DFT results

With DFT (r2SCAN), we obtain for MoSc2 in #63 a density of 4.87 g/cm³, an energy above competing phases of 186 meV/atom, a cohesive energy of 4.38 eV/atom and a states at Fermi level of 1.06 per eV per atom.

Calculations on Mg4TeSe2S in P63/mmc with r2SCAN+rVV10 yield a density of 4.11 g/cm³, an energy above competing phases of 51 meV/atom and a cohesive energy of 3.65 eV/atom.

Calculations on Ta3SiN in #63 with DFT (r2SCAN) yield a density of 14.00 g/cm³, an energy above competing phases of 84 meV/atom, a cohesive energy of 7.51 eV/atom and a states at Fermi level of 0.33 per eV per atom.

Calculations on TiMnNaTe4 in #6 with DFT (r2SCAN) yield a density of 4.98 g/cm³, an energy above competing phases of 41 meV/atom, a cohesive energy of 3.33 eV/atom and a states at Fermi level of 0.32 per eV per atom.

With DFT (r2SCAN), we obtain for NiCo3O6 in P2/m a density of 6.11 g/cm³, an energy above competing phases of 120 meV/atom, a cohesive energy of 4.73 eV/atom and a states at Fermi level of 0.57 per eV per atom.

Calculations on Pu6NpO12 in #148 with DFT (r2SCAN) yield a density of 10.92 g/cm³, an energy above competing phases of -9 meV/atom, a cohesive energy of 6.59 eV/atom and a states at Fermi level of 1.11 per eV per atom.

With r2SCAN+rVV10, we obtain for AlMg6Li12 in #148 a density of 1.08 g/cm³, an energy above competing phases of 39 meV/atom, a cohesive energy of 1.81 eV/atom and a states at Fermi level of 0.35 per eV per atom.

Calculations on CuGd2KS4 in #63 with DFT (r2SCAN) yield a density of 4.86 g/cm³, an energy above competing phases of -28 meV/atom and a cohesive energy of 4.97 eV/atom.

Calculations on TaSrRbS4 in #62 with r2SCAN+rVV10 yield a density of 4.16 g/cm³, an energy above competing phases of -8 meV/atom and a cohesive energy of 5.02 eV/atom.

With DFT (r2SCAN), we obtain for Y6TaO12 in R-3 a density of 5.85 g/cm³, an energy above competing phases of 25 meV/atom, a cohesive energy of 7.17 eV/atom and a states at Fermi level of 0.45 per eV per atom.

Calculations on Hf2ZrN4 in Pnma with DFT (r2SCAN) yield a density of 9.78 g/cm³, an energy above competing phases of -4 meV/atom and a cohesive energy of 7.23 eV/atom.

With DFT (r2SCAN), we obtain for In6V10C in #162 a density of 7.00 g/cm³, an energy above competing phases of 200 meV/atom, a cohesive energy of 4.00 eV/atom and a states at Fermi level of 0.64 per eV per atom.